First-principles data

Rb2Ba3Cu2Sb2S10 (P-1), Cl substituting for S (next to 1 Sb), 1 in 20 by vdW-DF2 → calculated widest gap near the Fermi level 1.073 eV, calculated gap between filled and empty levels 0.196 eV
GaIn3ScN5 (Imm2, No. 44) by DFT-HSE06 → calculated widest gap near the Fermi level 1.344 eV, calculated gap between filled and empty levels 1.344 eV
Tl2AgNaF6 (R3, No. 146), Si(Tl) (6-fold site), 1 of 6 replaced by r2SCAN+rVV10 (remark: doubtful) → calculated widest gap near the Fermi level 1.013 eV
Ga16P2GeAs11Sb2 (P1, No. 1) by DFT-HSE06 → calculated widest gap near the Fermi level 0.839 eV, calculated gap between filled and empty levels 0.000 eV
Pb6S2Se3Te (Pm, No. 6) by GW (G0W0@r2SCAN) → calculated widest gap near the Fermi level 0.644 eV, calculated gap between filled and empty levels 0.644 eV
CaSc2O4 (calcium scandate) (I4_1/amd, No. 141) by TASK → calculated widest gap near the Fermi level 5.087 eV, calculated gap between filled and empty levels 5.087 eV
CdB2GeO6 (R-3, No. 148), Si(B), 1 of 8 replaced by LMBJ → calculated widest gap near the Fermi level 4.633 eV, calculated gap between filled and empty levels 0.000 eV
Cs2SeS2 (Cmc2_1, No. 36), Cl(S), 1 of 12 replaced by PBE0 → calculated widest gap near the Fermi level 1.873 eV, calculated gap between filled and empty levels 1.873 eV, net spin moment of the cell 1 μB, largest spin moment on one atom 0.285 μB
Cu2CaO2 (I4_1/amd, No. 141), Co(Cu), 12.5% Co-doped by optB88-vdW (remark: doubtful) → calculated widest gap near the Fermi level 0.478 eV
Ti2HgCl4 (P-1), S substituting for Cl (site 2 of 2), 1 in 16 by r2SCAN+D3(BJ) (remark: doubtful: the cell isn't fully relaxed) → calculated widest gap near the Fermi level 0.313 eV, calculated gap between filled and empty levels 0.313 eV
2H-SiC (P63mc), Ir substituting for Si, 6.25% Ir by DFT-HSE06 → calculated widest gap near the Fermi level 1.134 eV, calculated gap between filled and empty levels 0.761 eV, net spin moment of the cell 1 μB, largest spin moment on one atom 0.295 μB [expt.: undoped SiC (2H, P63mc): band gap 3.2 eV]
AlGa3InSb5 (P1, No. 1), Al(Ga)^0 (site 1 of 3), supercell of 30 atoms by DFT-HSE06 → calculated widest gap near the Fermi level 0.993 eV, calculated gap between filled and empty levels 0.993 eV